a GaNbF<sub>6</sub>(001) slab (space group Fm-3m, no. 225) (9.0 Å film) was studied in GGA-PBEsol, where its IP equals 7.47 eV.

A Sn<sub>As</sub> center (site 4 of 4) in Ga<sub>6</sub>InAs<sub>7</sub> (space group Imm2, no. 44) (1 in 14) was studied in r²SCAN, where its unit-cell parameter a equals 4.022 Å, its lattice parameter b equals 28.60 Å, its cell length c equals 5.825 Å, its mean distance between the dopant and its 4 nearest neighbours equals 2.602 Å and its ΔV<sub>atom</sub>/V<sub>atom</sub> equals 1.834 %.

Within rev-vdW-DF2, a 2D sheet of PtSn<sub>4</sub>S<sub>10</sub> (space group C2/m, no. 12) (2 layers) is found to have an IP of 6.54 eV.

A neutral v<sub>Ti</sub> center (next to 2 C and 1 N) in Ti<sub>8</sub>C<sub>3</sub>N<sub>2</sub> (space group C2/m, no. 12) (26-atom cell) was studied in MS1, where its D(E) averaged from about 0.4 eV below to about 0.4 eV above E<sub>F</sub> equals 0.469 states/eV per atom.